Calculated properties

According to r²SCAN-D4 on a saddle from the learned potential OrbMol-v2, the gas-phase ligand exchange PtH(MeCp)(CH3)2 + SiH4 → PtH2(MeCp)(CH3) + SiH3CH3 (remark: not checked against measurements; DFT didn't confirm this saddle) has an electronic energy of the singlet transition state relative to the separated reactants of 143.1 kJ/mol.
At the r²SCAN-D4 on a saddle from the learned potential OrbMol-v2 level, the gas-phase oxidative addition of SiH2Cl2 to RuH2(PF3)3 to form RuH3(SiHCl2)(PF3)3 (remark: not checked against measurements; DFT didn't confirm this saddle) shows an electronic energy of the transition state for step 2 of 2 on the singlet pathway relative to the separated reactants of -119.7 kJ/mol.